wurtzite GaN (P63mc), B on Ga's site next to a vacancy of Ga, charge -1, spin 1, about C1 symmetry, nucleus: Ga with 4 N at 1.92 to 1.99 Å, 3.62 Å from the atom with the most spin | r2SCAN on HSE06 geometries | ⁶⁹Ga quadrupole coupling constant: 16.4 MHz | ∫(ρ↑ − ρ↓) dV over the atom's Voronoi cell: -0.007 electrons
beta-gallium(III) oxide, gallium monovacancy (V_Ga), charge -2, spin 1/2, on the Ga site with 4 O at a mean 1.84 Å, about Cs symmetry, nucleus: Ga with 6 O at 1.87 to 2.21 Å, part of the defect, 6.55 Å from the atom with the most spin | r2SCAN on HSE06 geometries (remark: the state is in doubt) | ⁶⁹Ga quadrupole coupling constant: -36.7 MHz | ∫(ρ↑ − ρ↓) dV over the atom's Voronoi cell: 0.000 electrons